Computed values

According to HSE06 on r2SCAN+rVV10 geometries, cubic rocksalt (B1) Al0.75Sc0.25N with 8.33% indium substitution on the cation sublattice (0 GPa, Al32Sc12In4N48 quasirandom supercell, single configuration) (remark: not checked against measurements) has a highest filled level relative to the wurtzite phase's (aligned at the anions) of 0.89 eV and a lowest empty level relative to the wurtzite phase's (aligned at the anions) of -0.40 eV.